Computed values

PtCoSi (space group P4/nmm) / DFT-PBEsol / elastic stiffness constant C33: 376.2 GPa / elastic stiffness constant C44: 53.02 GPa / free-carrier plasma energy averaged over all directions: 3.885 eV / unscreened plasma energy in the basal plane: 3.848 eV / bare c-axis plasma frequency ωp,c: 3.959 eV / (ρλ)_avg over directions: 10.69 10⁻¹⁶ Ω m²
La3CdAl3Ge2 (space group P-62m) / DFT-PBEsol / elastic stiffness constant C33: 127.9 GPa / elastic stiffness constant C44: 59.33 GPa / ν_VRH: 0.304 / aggregate compressional wave velocity VP: 4.359 km/s / transverse elastic wave velocity in the polycrystal: 2.312 km/s / Debye temperature from elastic constants: 270.4 K
Na3Au2Br (space group P4/mmm) / DFT-PBEsol / elastic stiffness constant C33: 52.30 GPa / elastic stiffness constant C44: 11.56 GPa / ν_VRH: 0.319 / aggregate compressional wave velocity VP: 2.538 km/s / transverse elastic wave velocity in the polycrystal: 1.307 km/s / Debye temperature from elastic constants: 155.8 K
Pb2BO3Br (space group P321) / DFT (LDA) / elastic stiffness constant C33: 41.87 GPa / elastic stiffness constant C44: 16.71 GPa / ν_VRH: 0.305 / aggregate compressional wave velocity VP: 2.977 km/s / transverse elastic wave velocity in the polycrystal: 1.576 km/s / Debye temperature from elastic constants: 195.4 K
MoPd4 (space group I4/m) / DFT-HSE06 / elastic stiffness constant C33: 293.9 GPa / elastic stiffness constant C44: 113.7 GPa / ν_VRH: 0.335 / aggregate compressional wave velocity VP: 5.272 km/s / transverse elastic wave velocity in the polycrystal: 2.625 km/s / Debye temperature from elastic constants: 358.2 K
Hf2ZrTiN4 (space group P4mm) / DFT-PBEsol / elastic stiffness constant C33: 600.1 GPa / elastic stiffness constant C44: 129.6 GPa / ν_VRH: 0.245 / aggregate compressional wave velocity VP: 6.962 km/s / transverse elastic wave velocity in the polycrystal: 4.045 km/s / Debye temperature from elastic constants: 599.4 K
Sc2PbZrO6 (space group R3) / DFT-HSE06 / elastic stiffness constant C33: 208.0 GPa / elastic stiffness constant C44: 60.47 GPa / ν_VRH: 0.310 / aggregate compressional wave velocity VP: 6.271 km/s / transverse elastic wave velocity in the polycrystal: 3.293 km/s / Debye temperature from elastic constants: 466.0 K
ZrRuGa (space group P-62m) / DFT-PBEsol / elastic stiffness constant C33: 243.2 GPa / elastic stiffness constant C44: 123.5 GPa / ν_VRH: 0.280 / aggregate compressional wave velocity VP: 5.877 km/s / transverse elastic wave velocity in the polycrystal: 3.251 km/s / Debye temperature from elastic constants: 426.8 K
In3TiRh4 (space group P4/mmm) / DFT-PBEsol / elastic stiffness constant C33: 221.5 GPa / elastic stiffness constant C44: 84.04 GPa / ν_VRH: 0.344 / aggregate compressional wave velocity VP: 5.048 km/s / transverse elastic wave velocity in the polycrystal: 2.459 km/s / Debye temperature from elastic constants: 328.2 K
SrMgRh2Ge2 (space group P-3m1) / DFT-PBEsol / elastic stiffness constant C33: 116.5 GPa / elastic stiffness constant C44: 42.16 GPa / free-carrier plasma energy averaged over all directions: 4.517 eV / unscreened plasma energy in the basal plane: 5.220 eV / bare c-axis plasma frequency ωp,c: 2.589 eV / (ρλ)_avg over directions: 13.85 10⁻¹⁶ Ω m²
ZrSnS4 (space group I-4) / DFT-PBEsol / elastic stiffness constant C33: 26.79 GPa / elastic stiffness constant C44: 9.04 GPa / ν_VRH: 0.267 / aggregate compressional wave velocity VP: 2.310 km/s / transverse elastic wave velocity in the polycrystal: 1.303 km/s / Debye temperature from elastic constants: 142.1 K
La2S3 (space group R-3c) / DFT-PBEsol / elastic stiffness constant C33: 57.21 GPa / elastic stiffness constant C44: 17.65 GPa / ν_VRH: 0.366 / aggregate compressional wave velocity VP: 4.302 km/s / transverse elastic wave velocity in the polycrystal: 1.978 km/s / Debye temperature from elastic constants: 217.2 K [experimental value: La2S3 (γ, Th3P4-defect structure, I-43d): Debye temperature 285 K]
Hf3TiSe5Te3 (space group P3m1) / rVV10 / elastic stiffness constant C33: 43.39 GPa / elastic stiffness constant C44: 11.74 GPa / ν_VRH: 0.239
MgY2S3 (space group P-3m1) / DFT-PBEsol / elastic stiffness constant C33: 136.6 GPa / elastic stiffness constant C44: 65.36 GPa / free-carrier plasma energy averaged over all directions: 3.574 eV / unscreened plasma energy in the basal plane: 4.279 eV / bare c-axis plasma frequency ωp,c: 1.301 eV / (ρλ)_avg over directions: 23.99 10⁻¹⁶ Ω m²
Ti4NiPd (space group P4/mmm) / DFT-HSE06 / elastic stiffness constant C33: 172.7 GPa / elastic stiffness constant C44: 82.85 GPa / ν_VRH: 0.328 / aggregate compressional wave velocity VP: 6.023 km/s / transverse elastic wave velocity in the polycrystal: 3.048 km/s / Debye temperature from elastic constants: 411.3 K
LiCa2SbO (space group P4/mmm) / PBEsol+D3 / elastic stiffness constant C33: 102.4 GPa / elastic stiffness constant C44: 57.87 GPa / ν_VRH: 0.179 / aggregate compressional wave velocity VP: 5.853 km/s / transverse elastic wave velocity in the polycrystal: 3.661 km/s / Debye temperature from elastic constants: 449.6 K